* aqueous etch step in which HF breaks the Si-O bond of the Ti-silicate cluster Si(OH)3-OTi(OH)3, 3 added explicit waters, c(etchant) = 1 mol/L, along the associative path: LC-ωPBE-D3(BJ)/SMD//B3LYP-D4 (remark: this method missed its lab check; the metal has fewer neighbors than in many solids, so may react far more easily than its film; the metal may hold too few waters; forms with a further bridge, which can be much lower, were left out) Gibbs free energy barrier at 25 °C (largest rise from the reactants or any preceding minimum) 40.2 kJ mol⁻¹, log10 of the per-bond transition state theory rate in s⁻¹ at 25 °C in 1 M etchant 5.8
* aqueous Ge–O cleavage of Ge(OH)3-OH by the HF/H3O⁺ pair, associative reaction path, 1 M etchant as a preformed complex, 3 added explicit waters: r²SCAN-D4/SMD//B3LYP-D4 (remark: this method missed its lab check) Gibbs free energy barrier at 25 °C (largest rise from the reactants or any preceding minimum) 26.5 kJ mol⁻¹, log₁₀(k_TST/s⁻¹) per bond (25 °C, [preassociated etchant] = 1 M) 8.1
* splitting of Ge(OH)F2-OSiH3 (model cluster for the oxide of SiGe) at its Ge–O bond with HF2⁻ as the etchant in aqueous medium, 3 extra explicit H2O, [etchant] = 1 M, associative alternative to the lowest pathway found: PBE0-D3(BJ)/SMD//B3LYP-D4 (remark: this method missed its lab check; rough, as a constrained structure stands in for a saddle) Gibbs free energy barrier at 25 °C (largest rise from the reactants or any preceding minimum) 40.2 kJ mol⁻¹
* reaction of H3O⁺(aq) with the low-k SiOCH model cluster Si(OH)3-CH3 that hydrolyzes the Si–C bond, 6 extra explicit H2O, [etchant] = 1 M, dissociative mechanism: PBE0-D3(BJ)/SMD//B3LYP-D4 (remark: this method missed its lab check; probably too high, as the hydronium must stay beside the bond) Gibbs free energy barrier at 25 °C (largest rise from the reactants or any preceding minimum) 166.0 kJ mol⁻¹, log10 of the per-bond transition state theory rate in s⁻¹ at 25 °C in 1 M etchant -16.3
* aqueous cleavage of the Si-C bond of Si(OH)2F-CH2SiH3 (a cluster model of SiC or SiCO) by water (helped by NH3), 3 added explicit waters, c(etchant) = 1 mol/L, along the associative path: r²SCAN-D4/SMD//B3LYP-D4 (remark: this method missed its lab check) Gibbs free energy barrier at 25 °C (largest rise from the reactants or any preceding minimum) 116.1 kJ mol⁻¹, log10 of the per-bond transition state theory rate in s⁻¹ at 25 °C in 1 M etchant -7.5
* Si–O bond cleavage in Si(OSiH3)(OH)2-OH (SiO2 cluster model) by HF with H3PO4 in aqueous solution, associative reaction path, 1 M etchant as a preformed complex, 3 added explicit waters: ωB97M-V/C-PCM//B3LYP-D4 (remark: this method missed its lab check) Gibbs free energy barrier at 25 °C (largest rise from the reactants or any preceding minimum) 64.7 kJ mol⁻¹, log₁₀(k_TST/s⁻¹) per bond (25 °C, [preassociated etchant] = 1 M) 1.5
* Si–O bond cleavage in Si(OSiH3)F2-OSiH3 (a cluster model of SiO2) by H3PO4 in aqueous solution, 2 extra explicit H2O, [etchant] = 1 M, associative alternative to the lowest pathway found: ωB97M-V/SMD//B3LYP-D4 (remark: this method missed its lab check) Gibbs free energy barrier at 25 °C (largest rise from the reactants or any preceding minimum) 67.9 kJ mol⁻¹
* aqueous-phase oxidation of Zn(OH)(H2O)2-SH (a model cluster for ZnS) with Br2 at the Zn-S bond, with 3 extra water molecules treated explicitly, 1 mol L⁻¹ etchant, oxidation via a multistep mechanism: ωB97M-V/SMD//B3LYP-D4 (remark: this method missed its lab check; the metal has fewer neighbors than in many solids, so may react far more easily than its film; the metal may hold too few waters; ωB97M-V's barriers on metals are below measured ones) Gibbs free energy barrier at 25 °C (largest rise from the reactants or any preceding minimum) 50.0 kJ mol⁻¹, log10 of the per-bond transition state theory rate in s⁻¹ at 25 °C in 1 M etchant 4.0
* rupture by the aqueous HF2⁻ anion of the silicon-silicon bond in the Si(OSiH3)(SiH3)2-SiH3 cluster used to model silicon covered by its native oxide, 3 added explicit waters, c(etchant) = 1 mol/L, along the associative path: PBE0-D3(BJ)/SMD//B3LYP-D4 (remark: this method missed its lab check) Gibbs free energy barrier at 25 °C (largest rise from the reactants or any preceding minimum) 87.9 kJ mol⁻¹, log10 of the per-bond transition state theory rate in s⁻¹ at 25 °C in 1 M etchant -2.6
* the aqueous cleavage of the Si-C bond of Si(OH)F2-CH3 (a cluster model of a low-k organosilicate) by two HF, 3 further explicit waters, etchant at 1 mol/L, its parts already together, associative path: LC-ωPBE-D3(BJ)/SMD//B3LYP-D4 (remark: this method missed its lab check; B3LYP-D4 and ωB97M-V disagree, so the saddle may be misplaced) Gibbs free energy barrier at 25 °C (largest rise from the reactants or any preceding minimum) 149.3 kJ mol⁻¹, log₁₀(k_TST/s⁻¹) per bond (25 °C, [preassociated etchant] = 1 M) -13.4
* aqueous-phase scission of the niobium–oxygen bond in NbO(OH)2-ONbO(OH)2 (a molecular model for Nb2O5) by the HF2⁻ ion, microsolvated by 3 additional H2O, etchant at 1 M, associative route (new group binds the metal first), not the lowest identified: ωB97M-V/SMD//B3LYP-D4 (remark: this method missed its lab check; rough, as a constrained structure stands in for a saddle; the metal has fewer neighbors than in many solids, so may react far more easily than its film; the metal may hold too few waters; ωB97M-V's barriers on metals are below measured ones; forms with a further bridge, which can be much lower, were left out) Gibbs free energy barrier at 25 °C (largest rise from the reactants or any preceding minimum) 58.7 kJ mol⁻¹
* aqueous cleavage of the Ti-N bond of Ti(NH2)3-NHTi(NH2)3 (a cluster model of a nitrogen-rich nitride of Ti) by HO2⁻ (keeping its O-O bond), 3 additional explicit water molecules, 1 M etchant, pathway in which the metal first binds the incoming group: ωB97M-V/SMD//B3LYP-D4 (remark: this method missed its lab check; the metal has fewer neighbors than in many solids, so may react far more easily than its film; the metal may hold too few waters; ωB97M-V's barriers on metals are below measured ones; forms with a further bridge, which can be much lower, were left out) Gibbs free energy barrier at 25 °C (largest rise from the reactants or any preceding minimum) 45.9 kJ mol⁻¹, log10 of the per-bond transition state theory rate in s⁻¹ at 25 °C in 1 M etchant 4.8
* the aqueous cleavage of the Si-H bond of SiF3-H by OH⁻ with N(CH3)4⁺, 3 further explicit waters, etchant at 1 mol/L, its parts already together, associative path: ωB97M-V/SMD//B3LYP-D4 (remark: this method missed its lab check; another path, with a much lower barrier, may be taken instead) Gibbs free energy barrier at 25 °C (largest rise from the reactants or any preceding minimum) 101.0 kJ mol⁻¹, log₁₀(k_TST/s⁻¹) per bond (25 °C, [preassociated etchant] = 1 M) -4.9
* the aqueous cleavage of the Si-H bond of Si(SiH3)2(OH)-H (a cluster model of silicon) by acid hydrolysis with H3O⁺, 3 further explicit waters, etchant at 1 mol/L, direct path with no adduct: r²SCAN-D4/SMD//B3LYP-D4 (remark: this method missed its lab check; probably too high, as the hydronium must stay beside the bond) Gibbs free energy barrier at 25 °C (largest rise from the reactants or any preceding minimum) 98.3 kJ mol⁻¹, log10 of the per-bond transition state theory rate in s⁻¹ at 25 °C in 1 M etchant -4.4
* aqueous-phase scission of the hafnium–oxygen bond in Hf(OH)F2-OHf(OH)3 (a molecular model for HfO2) by the OH⁻ ion, reactants plus 3 explicit H2O, etchant conc. 1 M, hydrolysis route: LC-ωPBE-D3(BJ)/SMD//B3LYP-D4 (remark: this method missed its lab check; the metal has fewer neighbors than in many solids, so may react far more easily than its film; the metal may hold too few waters; ωB97M-V's barriers on metals are below measured ones; forms with a further bridge, which can be much lower, were left out) Gibbs free energy barrier at 25 °C (largest rise from the reactants or any preceding minimum) 66.1 kJ mol⁻¹, log10 of the per-bond transition state theory rate in s⁻¹ at 25 °C in 1 M etchant 1.2
* aqueous cleavage of the Si-O bond of SiF-O at a corner of the prism Si6O9, on the edge between its two triangles, whose other corners bear H (a cluster model of SiO2) by acid hydrolysis with H3O⁺, 3 added explicit waters, c(etchant) = 1 mol/L, along the associative path: ωB97M-V/C-PCM//B3LYP-D4 (remark: this method missed its lab check; a structure keeps a stray imaginary mode; probably too high, as the hydronium must stay beside the bond) Gibbs free energy barrier at 25 °C (largest rise from the reactants or any preceding minimum) 110.8 kJ mol⁻¹, log10 of the per-bond transition state theory rate in s⁻¹ at 25 °C in 1 M etchant -6.6
* reaction of H3O⁺(aq) with the low-k SiOCH model cluster Si(CH3)(OH)2-OSiH3 that hydrolyzes the Si–O bond, 1 extra explicit H2O, 1 M etchant, associative mechanism: LC-ωPBE-D3(BJ)/SMD//B3LYP-D4 (remark: this method missed its lab check; with so few waters the barrier may be far off) Gibbs free energy barrier at 25 °C (largest rise from the reactants or any preceding minimum) 81.0 kJ mol⁻¹, log10 of the per-bond transition state theory rate in s⁻¹ at 25 °C in 1 M etchant -1.4
* water attack on the SiN_x model cluster Si(NH2)3-NH2 in the aqueous phase with rupture of the Si–N bond, no further explicit solvent waters, etchant at 1 M, associative alternative path, not the lowest located: DLPNO-CCSD(T)/CBS//B3LYP-D4 plus ωB97M-V/SMD solvation (remark: this method missed its lab check; ωB97M-V's Si-N barriers are far below those from measured etch rates) Gibbs free energy barrier at 25 °C (largest rise from the reactants or any preceding minimum) 103.7 kJ mol⁻¹
* aqueous acid attack by H3O⁺ on cluster-modeled GeSe (GeH2(OH)-SeGeH3) with hydrolytic Ge-Se bond rupture, 3 added explicit waters, c(etchant) = 1 mol/L, along the associative path: LC-ωPBE-D3(BJ)/SMD//B3LYP-D4 (remark: this method missed its lab check; probably too high, as the hydronium must stay beside the bond) Gibbs free energy barrier at 25 °C (largest rise from the reactants or any preceding minimum) 102.1 kJ mol⁻¹, log10 of the per-bond transition state theory rate in s⁻¹ at 25 °C in 1 M etchant -5.1
* aqueous-phase hydrolysis of the Sc-O linkage by water in the ScF2(H2O)-OSc(OH)2(H2O) cluster representing Sc2O3, microsolvated by 3 additional waters, hydrolysis in pure water: ωB97M-V/C-PCM//B3LYP-D4 (remark: this method missed its lab check; the metal has fewer neighbors than in many solids, so may react far more easily than its film; the metal may hold too few waters; ωB97M-V's barriers on metals are below measured ones; forms with a further bridge, which can be much lower, were left out) Gibbs free energy barrier at 25 °C (largest rise from the reactants or any preceding minimum) 51.0 kJ mol⁻¹, common logarithm of the transition-state theory (TST) rate per bond per second in pure water at 25 °C 3.9
* aqueous reaction Si(NH2)2NH(SiH2NH)3 (ring cluster model of silicon nitride) + OH⁻ with Si–N cleavage at Si(NH2)2-NH, 3 added explicit waters, c(etchant) = 1 mol/L, along the associative path: ωB97M-V/SMD//B3LYP-D4 (remark: this method missed its lab check; ωB97M-V's Si-N barriers are far below those from measured etch rates) Gibbs free energy barrier at 25 °C (largest rise from the reactants or any preceding minimum) 73.7 kJ mol⁻¹, log10 of the per-bond transition state theory rate in s⁻¹ at 25 °C in 1 M etchant -0.1, log10 of the dilute-limit bimolecular TST rate constant per bond in M⁻¹ s⁻¹ at 25 °C -0.1
* aqueous cleavage of the Si-O bond of Si(OH)3-OH by OH⁻ with N(CH3)4⁺, associative reaction path, 1 M etchant as a preformed complex, 3 added explicit waters: ωB97M-V/C-PCM//B3LYP-D4 (remark: this method missed its lab check) Gibbs free energy barrier at 25 °C (largest rise from the reactants or any preceding minimum) 48.4 kJ mol⁻¹, log₁₀(k_TST/s⁻¹) per bond (25 °C, [preassociated etchant] = 1 M) 4.3
* aqueous oxidation of the Si-H bond of SiF3-H by peracetic acid with HF, 3 explicit H2O added, c(etchant) = 1 mol/L, etchant parts already associated, alternative path other than the lowest, multistep oxidation: ωB97M-V/C-PCM//B3LYP-D4 (remark: this method missed its lab check; probably too high, as this functional overestimates saddles with a long O-O bond) Gibbs free energy barrier at 25 °C (largest rise from the reactants or any preceding minimum) 88.1 kJ mol⁻¹
* aqueous cleavage of the Si-O bond of Si(C6H5)(OH)2-OSiH3 (a cluster model of a low-k film or a silane's monolayer) by HF with H3O⁺, associative mechanism, not the lowest pathway located, 3 additional explicit waters, preformed etchant complex at 1 mol/L: LC-ωPBE-D3(BJ)/SMD//B3LYP-D4 (remark: this method missed its lab check) Gibbs free energy barrier at 25 °C (largest rise from the reactants or any preceding minimum) 63.8 kJ mol⁻¹
* aqueous cleavage of the Si-H bond of Si(OSiH3)(SiH3)2-H (a cluster model of silicon's native oxide) by HF with H3O⁺, associative reaction path, 1 M etchant as a preformed complex, 3 added explicit waters: LC-ωPBE-D3(BJ)/SMD//B3LYP-D4 (remark: this method missed its lab check) Gibbs free energy barrier at 25 °C (largest rise from the reactants or any preceding minimum) 89.9 kJ mol⁻¹, log₁₀(k_TST/s⁻¹) per bond (25 °C, [preassociated etchant] = 1 M) -3.0
* Si–N bond cleavage by F⁻ in the silicon nitride cluster model Si(OH)3-NHSi(NH2)3 in aqueous solution, 3 extra explicit H2O, [etchant] = 1 M, associative alternative to the lowest pathway found: LC-ωPBE-D3(BJ)/SMD//B3LYP-D4 (remark: this method missed its lab check; ωB97M-V's Si-N barriers are far below those from measured etch rates) Gibbs free energy barrier at 25 °C (largest rise from the reactants or any preceding minimum) 74.9 kJ mol⁻¹
* aqueous cleavage of the Ge-Ge bond of Ge(OGeH3)(GeH3)2-GeH3 (a cluster model of germanium under its native oxide) by water, 3 additional explicit water molecules, pure water, direct pathway without an adduct, not the lowest path found: PBE0-D3(BJ)/SMD//B3LYP-D4 (remark: this method missed its lab check; ωB97M-V's barriers for Ge and SiGe are far above those from measured etch rates) Gibbs free energy barrier at 25 °C (largest rise from the reactants or any preceding minimum) 145.5 kJ mol⁻¹
* Ge–N bond cleavage in GeF3-NH2 (a cluster model of an oxidized germanium nitride surface) by HCl in aqueous solution, associative reaction path, 1 M etchant as a preformed complex, 3 added explicit waters: PBE0-D3(BJ)/SMD//B3LYP-D4 (remark: this method missed its lab check) Gibbs free energy barrier at 25 °C (largest rise from the reactants or any preceding minimum) 84.1 kJ mol⁻¹, log₁₀(k_TST/s⁻¹) per bond (25 °C, [preassociated etchant] = 1 M) -1.9
* Si–N hydrolysis at Si(NH2)2-NH in cyclic Si(NH2)2NH(SiH2NH) (silicon nitride cluster model, aq, H3PO4-assisted), 3 added explicit waters, c(etchant) = 1 mol/L, along the associative path: LC-ωPBE-D3(BJ)/SMD//B3LYP-D4 (remark: this method missed its lab check; ωB97M-V's Si-N barriers are far below those from measured etch rates) Gibbs free energy barrier at 25 °C (largest rise from the reactants or any preceding minimum) 12.3 kJ mol⁻¹, log10 of the per-bond transition state theory rate in s⁻¹ at 25 °C in 1 M etchant 10.6
* aqueous HF plus H3O⁺ etching step breaking the Si-O bond of Si(OH)3-OSi(CH3)3 (silylated oxide or low-k film cluster model), associative mechanism, not the lowest pathway located, 3 additional explicit waters, preformed etchant complex at 1 mol/L: ωB97M-V/SMD//B3LYP-D4 (remark: this method missed its lab check) Gibbs free energy barrier at 25 °C (largest rise from the reactants or any preceding minimum) 69.6 kJ mol⁻¹
* aqueous peroxyacetic-acid/HF oxidation of the Ge-Si bond in Ge(OH)3-SiH3 (a SiGe cluster model), stepwise oxidation mechanism, with 3 additional explicit waters, etchant as a preformed complex at 1 M: PBE0-D3(BJ)/SMD//B3LYP-D4 (remark: this method missed its lab check; ωB97M-V's barriers for Ge and SiGe are far above those from measured etch rates) effective activation Gibbs energy at 25 °C (maximum rise above the lowest preceding minimum, reactants and off-path minima included) 63.0 kJ mol⁻¹, log₁₀(k_TST/s⁻¹) per bond (25 °C, [preassociated etchant] = 1 M) 1.8
* H3O⁺-assisted Si–O bond cleavage by H3PO4 in the low-k organosilicate cluster model Si(OSiH3)(CH3)2-OSiH3 in aqueous solution, associative reaction path, 1 M etchant as a preformed complex, 3 added explicit waters: PBE0-D3(BJ)/SMD//B3LYP-D4 (remark: this method missed its lab check) Gibbs free energy barrier at 25 °C (largest rise from the reactants or any preceding minimum) 85.3 kJ mol⁻¹, log₁₀(k_TST/s⁻¹) per bond (25 °C, [preassociated etchant] = 1 M) -2.2